Simulation summary

HSE06 run on Sr3ZnCoO6(001) slab [C2/c], top layer Sr, then O, from the bulk band edges finished: ionization potential = 4.98 eV
r2SCAN+U run on In2TiO3 [Pnma], (100) surface, ending in O over O and In finished: tensile surface stress τ averaged over in-plane directions = -0.2 N/m
r2SCAN+rVV10 with HSE06 band edges run on AgCuAl2Te4 [I-4], Si_Al, site 2b at 0 0 0.5, in the growth that favours it most (remark: further charges may be stable) finished: E_form (EF at midgap) = 0.92 eV
r2SCAN run on MgTaN2 [I41/amd] finished: E_form = -1.29 eV/atom
DD-RSH-CAM run on ordered ZnTe0.8S0.2 [Imm2], F_S finished: charge-state transition level (+1/-1) referenced to the VBM = 1.36 eV, charge-state transition level (+1/-1) under the CBM = 1.00 eV
HSE06 run on zincblende zinc telluride, interstitial gallium (Ga_i) diffusion, q = +1 (remark: this method missed its lab check) finished: 3D migration barrier = 1.23 eV
r2SCAN run on fluorite-type calcium difluoride, interstitial oxygen (O_i) diffusion, q = -2 (remark: In r2SCAN a form with the displaced host atom further from the guest, or the host further rearranged, lies up to 0.1 eV below the lowest compact form) finished: 3D migration barrier = 1.50 eV
r2SCAN run on Ca7NbSi2N9(010) slab [P21/m], top layer a half-occupied layer of Ca, then Ca, a half-occupied layer of Ca and 2 N (remark: The ionisation energy lies outside the usual range, so it may be wrong) finished: surface energy γ = 1.70 J/m2
r2SCAN run on ordered Mg0.4Zn0.6Se0.2S0.8(100) slab [I-4m2], top layer Mg2Zn3SeS4, then Mg2Zn3SeS4, from the bulk band edges finished: electron affinity χ = 3.49 eV
r2SCAN+rVV10 with HSE06 band edges run on YMgAlSe4 [Imma], Ca_Y (remark: further charges may be stable) finished: full width at half maximum of the emission band at room temperature for electron capture at charge 0 = 0.37 eV
r2SCAN+U run on beta-nickelous oxalate finished: E_hull = 88 meV atom⁻¹, crystal density = 3.54 g cm⁻³
r2SCAN with HSE06 band edges run on ZnBeGe2N4 [I-4], Al on Zn's site finished: charge-state transition level (+1/0) referenced to the VBM = 3.79 eV, charge-state transition level (+1/0) under the CBM = 0.04 eV
r2SCAN run on Li7NbO6(11-23) slab [R3], top layer Li, then Li and Li, from the bulk band edges finished: electron affinity χ = 0.62 eV
r2SCAN with HSE06 band edges run on stannite copper cadmium tin sulphide [I-42m], Cd_Cu, in the growth that favours it most finished: energy of formation for net charge +1 with the electron chemical potential at the VBM = -0.20 eV, energy of formation for net charge 0 with the electron chemical potential at the VBM = 0.85 eV
r2SCAN with HSE06 band edges run on BaPd(SO4)2 [C2/m], F on O's site, site 4i at 0.36 0 0.03 finished: number of unpaired electrons in the +1 charge state = 0.00, number of unpaired electrons in the 0 charge state = 1, number of unpaired electrons in the -1 charge state = 0.00
r2SCAN with HSE06 band edges run on PdP2 (palladium diphosphide) [C2/c], Se_P, in the growth that favours it most (remark: further charges may be stable) finished: energy of formation for net charge +1 with the electron chemical potential at the VBM = 0.04 eV, energy of formation for net charge 0 with the electron chemical potential at the VBM = 1.04 eV, energy of formation for net charge -1 with the electron chemical potential at the VBM = 2.37 eV